First-principles data

Calculations on Ruddlesden-Popper SrLa2Al2O7 (T = 300 K) with DFT-r2SCAN yield a third-order anharmonic force in classically sampled thermal configurations as a percent of the harmonic force of 11, a four-phonon scattering as a percentage of all scattering of heat-carrying phonons of 13 and an off-diagonal contribution to lattice thermal conductivity in percent of 8.
With DFT-r2SCAN, we obtain for CaSc3(BO3)4 (R32) (remark: may be too low, without LO-TO splitting) an upper limit of the phonon spectrum of 1281 cm^-1.